{"formula": "ZnTiBr6", "sg": "R-3", "xc": "PBEsol", "remark": "doubtful", "electron band mass [mₑ]": 1.35}
{"formula": "SnSi6C7", "sg": "Imm2, #44", "xc": "PBEsol", "electron band mass [mₑ]": 0.29}
{"formula": "Ba2LaNbO6", "sg": "C2/m, #12", "xc": "r²SCAN", "electron band mass [mₑ]": 0.81}
{"formula": "BaYLiSe3", "sg": "P21/m, #11", "xc": "HSE06", "electron band mass [mₑ]": 0.43}
{"formula": "Ba4CuAuSb2", "sg": "P4/mmm", "case": "on the lattice of Ba4CuAuAs2", "xc": "r²SCAN", "electron band mass [mₑ]": 0.18}
{"formula": "PdO2F2", "sg": "P-1, #2", "case": "under biaxial strain of +2.4% in the (100) plane", "xc": "LDA", "electron band mass [mₑ]": 1.86}
{"formula": "ScBi2FeO6", "sg": "R-3, #148", "xc": "LAK", "remark": "doubtful", "electron band mass [mₑ]": 1.90}
{"formula": "Sn2TiO4", "sg": "P42/mbc, #135", "case": "uniaxial strain ∥ [110]: +3%, transverse dimensions constant", "xc": "mBEEF", "electron band mass [mₑ]": 1.26}
{"formula": "Li9BiSb2", "sg": "Immm, #71", "case": "under biaxial strain of -1.5% in the (001) plane", "xc": "r²SCAN", "remark": "doubtful", "electron band mass [mₑ]": 0.35}
{"formula": "Ba6SbP5", "sg": "P31m, #157", "xc": "BLYP", "electron band mass [mₑ]": 0.34}
{"formula": "InGaAl5P7", "sg": "R3m, #160", "case": "under biaxial strain of +2% in the (0001) plane", "xc": "HSE06", "electron band mass [mₑ]": 0.34}
{"formula": "AgP2BiSe6", "case": "freestanding sheet", "xc": "AM05", "electron band mass [mₑ]": 0.20}
{"formula": "In2SeS", "sg": "P21/m, #11", "xc": "r²SCAN", "electron band mass [mₑ]": 0.15}
{"formula": "As4Te3S3", "sg": "Cm, #8", "case": "under biaxial strain of +1.2% in the (001) plane", "xc": "HSE06+D3", "remark": "doubtful", "electron band mass [mₑ]": 0.28}
{"formula": "Sr3Al3Ge2NbO14", "sg": "P321", "xc": "PBEsol", "electron band mass [mₑ]": 1.29}
{"formula": "Cd2Ge2PAs3", "sg": "C2", "xc": "r²SCAN+D3(BJ)", "electron band mass [mₑ]": 0.03}
{"formula": "C6H9N3Se2", "sg": "P21, #4", "xc": "HSE06+D3(BJ)", "electron band mass [mₑ]": 1.52}
{"formula": "AlGaS2", "sg": "Cm, #8", "case": "in the unit cell of AlGaSe2", "xc": "vdW-DF2", "electron band mass [mₑ]": 0.24}
{"formula": "C4H6N2Te4", "sg": "P-1, #2", "case": "pressurized to 1 GPa", "xc": "r²SCAN+D3(BJ)-ATM", "electron band mass [mₑ]": 1.05}
{"formula": "sulphur dioxide", "sg": "Aea2, #41", "case": "pressurized to 1 GPa", "xc": "PBEsol+D3", "electron band mass [mₑ]": 1.61}
{"formula": "BeHg2SSe2", "sg": "Cmc21, #36", "xc": "HSE06", "electron band mass [mₑ]": 0.13}
{"formula": "Ca2AlGaSn2H2", "sg": "P3m1, #156", "xc": "SG4", "remark": "doubtful: the gap is so narrow that the bands may be inverted", "electron band mass [mₑ]": 0.29}
{"formula": "CSe2", "sg": "P42/mnm", "xc": "mTASK", "remark": "doubtful", "electron band mass [mₑ]": 1.78}
{"formula": "FeNb2S6", "sg": "Cm, #8", "case": "-1.6% strain applied along the [010] axis", "xc": "rVV10", "remark": "doubtful", "electron band mass [mₑ]": 1.08}
{"formula": "Zr2S3Se", "case": "freestanding sheet", "xc": "PBEsol", "electron band mass [mₑ]": 0.41}
{"formula": "Tl2PbZn2S4", "sg": "C2/m, #12", "case": "in the unit cell of Cs2PbZn2S4", "xc": "r²SCAN", "electron band mass [mₑ]": 0.31}
{"formula": "AlGaO3", "sg": "C2/c, #15", "case": "+1.6% equibiaxial strain in (001), other strain components zero", "xc": "PBEsol", "electron band mass [mₑ]": 0.31}
{"formula": "silver thioarsenate", "sg": "Pmn21, #31", "case": "pressurized to 1 GPa", "xc": "PBEsol", "electron band mass [mₑ]": 0.09}
{"formula": "Ca4Zn2As2BiSb", "sg": "Cm, #8", "xc": "PBEsol+D3", "electron band mass [mₑ]": 0.09}
{"formula": "Cs2MgGe", "sg": "Cmcm", "xc": "r²SCAN", "electron band mass [mₑ]": 0.17}
{"formula": "Ag2HgSiOTe3", "sg": "Cm", "xc": "PBEsol", "remark": "doubtful: the gap is so narrow that the bands may be inverted", "electron band mass [mₑ]": 0.11}
{"formula": "Sr2Zr3O8", "sg": "C2/m, #12", "case": "pressurized to 12 GPa", "xc": "LDA", "electron band mass [mₑ]": 1.17}